gas-phase dissociative ionization e⁻ + SiCl3(NMe2) → SiCl3 + NMe2⁺ + 2 e⁻ by r2SCAN-D4//ωB97X-D3(BJ) (remark: not checked against measurements; a ground state's spin is unsure; the ion is taken intact, though it has a lower isomer) -> thermodynamic threshold (T = 0 K) 12.38 eV
electron-impact fragmentation of HCO gas into the cation CO⁺ and the atomic anion H⁻ by B2GP-PLYP-D3(BJ)//ωB97X-D3(BJ) (remark: not checked against measurements) -> thermodynamic threshold (T = 0 K) 14.18 eV